First-principles data

According to optB88-vdW//r²SCAN+rVV10, the reaction Si(nPr)(OMe)3 → C6H15O3Si* + H* (by C-H scission; Si(nPr)(OMe)3 = trimethoxy(propyl)silane) on Pt (111), bare (simulation cell cross-section 1.07 nm²) (remark: r2SCAN+rVV10 missed its lab check on barriers; its electronic state is in doubt) has an activation barrier relative to the adsorbed state of 0.94 eV and an E$_{TS}$ − E(separated reactants) of -0.33 eV.